DFT results

DFT-r2SCAN run on CrB-type CaSi, (001) surface plane, 7.7 Å slab finished: electronic DOS in a window of about ±0.2 eV centered on the Fermi energy = 0.427 states/eV per atom
rev-vdW-DF2 run on ε-FeSi in P213, (001) surface plane, 6.7 Å slab (remark: doubtful: the average over energy may be far from the value at the Fermi level itself, and can even change the other way) finished: electronic DOS in a window of about ±0.2 eV centered on the Fermi energy = 1.504 states/eV per atom